With r2SCAN, we obtain for an O atom (of a hydroxyl; neighbours Zn at 2.03 Å (which has 4 O), In at 2.19 Å (5 O), Zn at 2.42 Å (5 O); H at 0.977 Å; 0.98 Å from the defect) at interstitial H (charge +1; as a hydroxyl; nearest metals Ga at 2.3 Å, Zn at 2.5 Å, Zn at 2.5 Å, In at 2.6 Å and Zn at 2.7 Å) in amorphous InGaZnO4 (remark: not checked against measurements; a learned potential made the glass; without the cell's charged background, about 0.2 eV higher per unit of positive charge; with the core hole its sign may differ) an initial-state O 1s binding-energy shift (relative to its element's mean in the defect-free film) of 0.91 eV and an initial-state O 1s binding-energy shift (relative to the same atom without the defect) of 1.42 eV.
Calculations on an O atom (bonded to 1 In, 1 Ga and 2 Zn; 2.97 Å from the defect) at an O vacancy (charge 0; the missing O was bonded to 1 Ga and 3 Zn; nearest metals Zn at 1.4 Å, Ga at 1.6 Å, Zn at 2.0 Å, Zn at 2.0 Å and Ga at 3.1 Å) in amorphous indium gallium zinc oxide with an atomic ratio of In:Ga:Zn = 1:3:2 with r2SCAN (remark: not checked against measurements; a learned potential made the glass; with the core hole its sign may differ) yield an initial-state O 1s binding-energy shift (relative to its element's mean in the defect-free film) of -0.05 eV and an initial-state O 1s binding-energy shift (relative to the same atom without the defect) of 0.13 eV.
Calculations on an O atom (bonded to 3 In and 1 Zn; 3.58 Å from the defect) at an O vacancy holding two H (charge 0; as two H on metals; the missing O was bonded to 2 In and 1 Zn; nearest metals In at 2.1 Å, In at 2.1 Å, Zn at 2.2 Å, In at 3.2 Å and Zn at 3.2 Å) in amorphous indium gallium zinc oxide with an atomic ratio of In:Ga:Zn = 5:1:3 with r2SCAN (remark: not checked against measurements; a learned potential made the glass; with the core hole its sign may differ) yield an initial-state O 1s binding-energy shift (relative to its element's mean in the defect-free film) of -0.08 eV and an initial-state O 1s binding-energy shift (relative to the same atom without the defect) of -0.17 eV.
With r2SCAN, we obtain for an O atom (bonded to 1 In and 2 Zn; 1.75 Å from the defect) at interstitial H (charge +1; as a hydroxyl; nearest metals Zn at 2.5 Å, In at 2.6 Å, Zn at 2.6 Å, Zn at 2.6 Å and Zn at 2.6 Å) in amorphous In-Zn oxide (In:Zn = 1:3) (remark: not checked against measurements; a learned potential made the glass; without the cell's charged background, about 0.2 eV higher per unit of positive charge; with the core hole its sign may differ) an initial-state O 1s binding-energy shift (relative to its element's mean in the defect-free film) of 0.12 eV and an initial-state O 1s binding-energy shift (relative to the same atom without the defect) of 0.26 eV.
With r2SCAN, we obtain for an O atom (bonded to 2 In and 1 Zn; to 3 In without the defect; 2.62 Å from the defect) at interstitial H (charge -1; as a hydroxyl; nearest metals Zn at 2.4 Å, Zn at 2.5 Å, Zn at 2.6 Å, In at 2.8 Å and Zn at 3.1 Å) in amorphous indium gallium zinc oxide with an atomic ratio of In:Ga:Zn = 1:1:2 (remark: not checked against measurements; a learned potential made the glass; it may ionize in a larger cell; metals trap two of the electrons, and in HSE06 such forms are almost never as stable as charge +1; without the cell's charged background, about 0.2 eV higher per unit of positive charge; with the core hole its sign may differ) an initial-state O 1s binding-energy shift (relative to its element's mean in the defect-free film) of -0.95 eV and an initial-state O 1s binding-energy shift (relative to the same atom without the defect) of -0.39 eV.
Calculations on an O atom (bonded to 1 In and 2 Ga; 3.07 Å from the defect) at an O vacancy (charge 0; the missing O was bonded to 1 In and 2 Ga; nearest metals In at 1.6 Å, Ga at 1.7 Å, Ga at 2.1 Å, Ga at 3.5 Å and Ga at 3.7 Å) in amorphous indium gallium zinc oxide with an atomic ratio of In:Ga:Zn = 1:2:1 with r2SCAN (remark: not checked against measurements; a learned potential made the glass; with the core hole its sign may differ) yield an initial-state O 1s binding-energy shift (relative to its element's mean in the defect-free film) of -0.10 eV and an initial-state O 1s binding-energy shift (relative to the same atom without the defect) of -0.30 eV.
Calculations on an O atom (bonded to 2 In and 1 Ga; to 3 In and 1 Ga without the defect; 3.28 Å from the defect) at interstitial H (charge -1; as a hydroxyl; nearest metals In at 2.7 Å, In at 2.7 Å, In at 2.9 Å, In at 3.0 Å and Ga at 3.0 Å) in amorphous indium gallium zinc oxide with an atomic ratio of In:Ga:Zn = 3:1:1 with r2SCAN (remark: not checked against measurements; a learned potential made the glass; metals trap two of the electrons, and in HSE06 such forms are almost never as stable as charge +1; without the cell's charged background, about 0.2 eV higher per unit of positive charge; with the core hole its sign may differ) yield an initial-state O 1s binding-energy shift (relative to its element's mean in the defect-free film) of 0.34 eV and an initial-state O 1s binding-energy shift (relative to the same atom without the defect) of -0.43 eV.